First-principles data

Calculations on Fe dissolved in TaSi₂ (tantalum disilicide) (P6₂22) (rich limits set by the pure elements or spontaneous vacancies, ignoring other compounds) with RPBE on r2SCAN geometries (remark: not checked against measurements) yield an equilibrium interstitial diffusion activation energy Q in the Ta-rich limit, measured from its lowest-energy site of 3.68 eV and an equilibrium interstitial diffusion activation energy Q in the Si-rich limit, measured from its lowest-energy site of 3.69 eV. Calculations on Ga dissolved in Mo₃Si (trimolybdenum silicide) (Pm-3n) (rich limits set by the pure elements or spontaneous vacancies, ignoring other compounds) with RPBE on r2SCAN geometries (remark: not checked against measurements) yield an equilibrium interstitial diffusion activation energy Q in the Mo-rich limit, measured from its lowest-energy site of 7.68 eV and an equilibrium interstitial diffusion activation energy Q in the Si-rich limit, measured from its lowest-energy site of 6.45 eV. Calculations on Ir dissolved in Nb (columbium) (Im-3m) with optB86b-vdW on r2SCAN geometries (remark: the same calculation in r2SCAN missed its lab check) yield a Q_int (equilibrium, from the most stable site) of 4.01 eV. With PBEsol on r2SCAN geometries, we obtain for Ti dissolved in WC (tungsten monocarbide) (P-6m2) (rich limits set by the pure elements or spontaneous vacancies, ignoring other compounds) (remark: not checked against measurements) an equilibrium interstitial diffusion activation energy Q in the W-rich limit, measured from its lowest-energy site of 10.74 eV and an equilibrium interstitial diffusion activation energy Q in the C-rich limit, measured from its lowest-energy site of 11.23 eV. Calculations on Re dissolved in ZrB₂ (zirconium boride) (P6/mmm) (rich limits set by the pure elements or spontaneous vacancies, ignoring other compounds) with RPBE on r2SCAN geometries (remark: not checked against measurements; may not be converged with the cell's size; this route is in doubt) yield an equilibrium interstitial diffusion activation energy Q in the Zr-rich limit, measured from its lowest-energy site of 9.50 eV and an equilibrium interstitial diffusion activation energy Q in the B-rich limit, measured from its lowest-energy site of 12.48 eV. Calculations on V dissolved in CoSi₂ (cobalt disilicide) (Fm-3m) (rich limits set by the pure elements or spontaneous vacancies, ignoring other compounds) with r2SCAN meta-GGA (remark: not checked against measurements) yield an equilibrium interstitial diffusion activation energy Q in the Co-rich limit, measured from its lowest-energy site of 3.34 eV and an equilibrium interstitial diffusion activation energy Q in the Si-rich limit, measured from its lowest-energy site of 3.34 eV. With r2SCAN meta-GGA, we obtain for Ge dissolved in VN (vanadium(III) nitride) (P-6m2) (rich limits set by the pure elements or spontaneous vacancies, ignoring other compounds) (remark: not checked against measurements) an equilibrium interstitial diffusion activation energy Q in the V-rich limit, measured from its lowest-energy site of 8.24 eV and an equilibrium interstitial diffusion activation energy Q in the N-rich limit, measured from its lowest-energy site of 10.30 eV. With optB86b-vdW on r2SCAN geometries, we obtain for Rh dissolved in Ti₅Si₃ (pentatitanium trisilicide) (P6₃/mcm) (rich limits set by the pure elements or spontaneous vacancies, ignoring other compounds) (remark: not checked against measurements; this route is in doubt) an equilibrium interstitial diffusion activation energy Q in the Ti-rich limit, measured from its lowest-energy site of 1.71 eV and an equilibrium interstitial diffusion activation energy Q in the Si-rich limit, measured from its lowest-energy site of 1.99 eV.